Crystal & Space group & Functional & Result \\
\hline
AlIn$_{2}$N$_{3}$ & No. 36 & r2SCANh & optical permittivity ε$_{opt}$ 5.69; frequency of the softest optical mode at the Brillouin-zone center 108 1/cm; highest zone-centre vibrational frequency including the LO shift 767 1/cm \\
La$_{4}$O$_{15}$PbTi$_{4}$ & No. 165 & DFT-PBEsol & optical permittivity ε$_{opt}$ 6.54; frequency of the softest optical mode at the Brillouin-zone center 43 1/cm; highest zone-centre vibrational frequency including the LO shift 761 1/cm; mean wavenumber of the polar vibrational modes 108 1/cm \\
O$_{7}$Ti$_{3}$Zn & No. 9 & hybrid DFT (HSE06) & optical permittivity ε$_{opt}$ 5.46; frequency of the softest optical mode at the Brillouin-zone center 95 1/cm; highest zone-centre vibrational frequency including the LO shift 880 1/cm \\
SrBe3O4 & P-62c & DFT (r2SCAN) & optical permittivity ε$_{opt}$ 2.98; frequency of the softest optical mode at the Brillouin-zone center 98 1/cm; highest zone-centre vibrational frequency including the LO shift 1109 1/cm \\
Ru$_{8}$Te$_{19}$Zn$_{3}$ & No. 31 & DFT (r2SCAN) & optical permittivity ε$_{opt}$ 15.57 \\
Hf$_{3}$K$_{2}$O$_{8}$ & No. 11 & r2SCAN0 & optical permittivity ε$_{opt}$ 3.05; frequency of the softest optical mode at the Brillouin-zone center 69 1/cm; highest zone-centre vibrational frequency including the LO shift 987 1/cm \\
calcium metavanadate (CaV$_{2}$O$_{6}$) & No. 12 & r2SCAN+U & optical permittivity ε$_{opt}$ 3.73; frequency of the softest optical mode at the Brillouin-zone center 114 1/cm; highest zone-centre vibrational frequency including the LO shift 1052 1/cm; lowest IR-active phonon frequency 125 1/cm; zero-frequency birefringence 1.40 \\
Ag1 N4 Pa3 S2 & P$\bar{3}$m1 & hybrid DFT (HSE06) & optical permittivity ε$_{opt}$ 8.59; frequency of the softest optical mode at the Brillouin-zone center 38 1/cm; highest zone-centre vibrational frequency including the LO shift 721 1/cm \\
BaNbO$_{6}$Ta & No. 146 & r2SCANh & optical permittivity ε$_{opt}$ 3.43; frequency of the softest optical mode at the Brillouin-zone center 84 1/cm; highest zone-centre vibrational frequency including the LO shift 826 1/cm \\
manganotapiolite (manganese(II) tantalate) & - & PBEsol+U & optical permittivity ε$_{opt}$ 5.71; frequency of the softest optical mode at the Brillouin-zone center 41 1/cm; highest zone-centre vibrational frequency including the LO shift 869 1/cm; zero-frequency birefringence 0.43; lowest IR-active phonon frequency 105 1/cm \\
indium(II) sulfide (InS) & No. 186 & DFT (r2SCAN) & optical permittivity ε$_{opt}$ 6.26 \\
Mg$_{6}$Na$_{3}$O$_{24}$P$_{6}$Sc & No. 167 & DFT (r2SCAN) & optical permittivity ε$_{opt}$ 2.78; lowest optic-mode frequency ω$_{opt}$,min -21 1/cm; highest zone-centre vibrational frequency including the LO shift 1147 1/cm \\
Gd$_{2}$MoO$_{6}$ & No. 15 & HSE06, on the structure from r2SCAN & optical permittivity ε$_{opt}$ 4.21 \\
monoclinic ferric niobate & No. 13 & HSE06, on the structure from r2SCAN+U & optical permittivity ε$_{opt}$ 5.61 \\
O$_{9}$Y$_{2}$Zr$_{3}$ & No. 2 & DFT (r2SCAN) & optical permittivity ε$_{opt}$ 4.53; frequency of the softest optical mode at the Brillouin-zone center 57 1/cm; highest zone-centre vibrational frequency including the LO shift 825 1/cm; mean wavenumber of the polar vibrational modes 88 1/cm \\
BFO$_{4}$S & No. 143 & DFT (r2SCAN) & optical permittivity ε$_{opt}$ 2.14; frequency of the softest optical mode at the Brillouin-zone center 212 1/cm; highest zone-centre vibrational frequency including the LO shift 1457 1/cm \\
SrAl4O7 & C2/c & DFT (r2SCAN) & optical permittivity ε$_{opt}$ 2.66; frequency of the softest optical mode at the Brillouin-zone center 100 1/cm; highest zone-centre vibrational frequency including the LO shift 1016 1/cm \\
MgInGaSnN4 & Pc & r2SCANh & optical permittivity ε$_{opt}$ 5.63; frequency of the softest optical mode at the Brillouin-zone center 106 1/cm; highest zone-centre vibrational frequency including the LO shift 720 1/cm \\
magnesium wolframate (MgWO$_{4}$) & No. 12 & r2SCAN+U & optical permittivity ε$_{opt}$ 3.36; frequency of the softest optical mode at the Brillouin-zone center 62 1/cm; highest zone-centre vibrational frequency including the LO shift 1047 1/cm; lowest IR-active phonon frequency 239 1/cm; zero-frequency birefringence 0.27 \\
Zn(OH)$_{2}$·H$_{2}$O & No. 159 & DFT (r2SCAN) & optical permittivity ε$_{opt}$ 2.18; frequency of the softest optical mode at the Brillouin-zone center 40 1/cm; highest zone-centre vibrational frequency including the LO shift 3711 1/cm; mean wavenumber of the polar vibrational modes 93 1/cm \\
GeInPSi & No. 31 & DFT (r2SCAN) & optical permittivity ε$_{opt}$ 11.81 \\
HfWO5 & P-1 & r2SCANh & optical permittivity ε$_{opt}$ 4.68; frequency of the softest optical mode at the Brillouin-zone center 81 1/cm; highest zone-centre vibrational frequency including the LO shift 998 1/cm \\
hafnium zirconate (HfZrO$_{4}$) & No. 115 & DFT (r2SCAN) & optical permittivity ε$_{opt}$ 4.90; lowest optic-mode frequency ω$_{opt}$,min 78 1/cm; highest zone-centre vibrational frequency including the LO shift 735 1/cm \\
AsBiO$_{3}$ & No. 9 & DFT (r2SCAN) & optical permittivity ε$_{opt}$ 4.74 \\